Calculated properties

When O-site vacancy in 1:1 Sn:Zn amorphous oxide (cation atomic ratio) (O environment 2Sn + 1Zn, 11-site mean) is calculated with HSE06 (remark: a learned potential made the glass; probably too shallow; leaves out levels buried in the valence band; some of its traps are shallow in r2SCAN, and may ionise in a larger cell), the E$_d$ − E$_C$ (filled KS defect level), q = 0 is -1.34 eV. We ran DD-PBE0 on O-site vacancy in 5:1 In:Ge amorphous oxide (cation atomic ratio) (site mean) (remark: a learned potential made the glass; leaves out levels buried in the valence band, so may be too shallow; some of its traps are shallow in r2SCAN, and may ionise in a larger cell) and found that its E$_d$ − E$_C$ (filled KS defect level), q = 0 is -1.80 eV. We ran HISS on O-site vacancy in 2:1 In:Al amorphous oxide (cation atomic ratio) (site mean) (remark: a learned potential made the glass; leaves out levels buried in the valence band, so may be too shallow; some of its traps are shallow in r2SCAN, and may ionise in a larger cell) and found that its E$_d$ − E$_C$ (filled KS defect level), q = 0 is -1.48 eV. We ran HISS on oxygen vacancy in 4:1:1 amorphous In-Sn-Zn oxide (In:Sn:Zn cation ratio) (site mean) (remark: a learned potential made the glass; leaves out levels buried in the valence band, so may be too shallow; some of its traps are shallow in r2SCAN, and may ionise in a larger cell) and found that its E$_d$ − E$_C$ (filled KS defect level), q = 0 is -1.22 eV. We ran HISS on an O vacancy holding one H in amorphous In-Ta oxide (In:Ta = 5:1) (mean over sites) (remark: a learned potential made the glass; not checked against measurements; leaves out levels buried in the valence band, so may be too shallow) and found that its E$_d$ − E$_C$ (filled KS defect level), q = -1 is -1.73 eV. We ran HISS on O-site vacancy in 5:1 In:Mg amorphous oxide (cation atomic ratio) (site mean) (remark: a learned potential made the glass; leaves out levels buried in the valence band, so may be too shallow; some of its traps are shallow in r2SCAN, and may ionise in a larger cell) and found that its E$_d$ − E$_C$ (filled KS defect level), q = 0 is -1.06 eV.